At the LAK on r2SCAN+rVV10 geometries level, HfS2 (P-3m1) with 11.1% V substitution for Hf (1.7×10²¹ cm⁻³) (bulk layered material, ordered neutral dopants, lattice constants fixed at pristine r2SCAN+rVV10 values, SOC neglected) (remark: not checked against measurements; the valence band edge is ill-defined) shows a computed Ē_IB,maj − E_VBM of the lowest in-gap impurity band of 0.11 eV, a computed lower edge of the lowest majority-spin in-gap impurity band relative to the VBM of -0.03 eV, a computed maximum energy of the lowest majority-spin defect band in the gap above the valence band edge of 0.25 eV, a lowest in-gap impurity-band filling (majority spin) of 50 %, a percentage of the lowest majority-spin impurity band in the gap residing on V of 69 % and a share on V's neighbours of the lowest majority-spin impurity band in the gap of 15 %.

At the TASK on r2SCAN geometries level, substitutionally W-doped MgZnO2 (Pmc21, 12.5% of Mg sites, 2.6×10²¹ cm⁻³) (periodically doped ordered alloy, neutral impurities, r2SCAN cell parameters from before doping, excluding SOC) (remark: not checked against measurements; the host is distorted throughout the cell) shows a computed Ē_IB,maj − E_VBM of the lowest in-gap impurity band of 1.88 eV, a computed lower edge of the lowest majority-spin in-gap impurity band relative to the VBM of 1.62 eV, a computed maximum energy of the lowest majority-spin defect band in the gap above the valence band edge of 2.00 eV, a lowest in-gap impurity-band filling (majority spin) of 100 %, a percentage of the lowest majority-spin impurity band in the gap residing on W of 26 % and a share on W's neighbours of the lowest majority-spin impurity band in the gap of 19 %.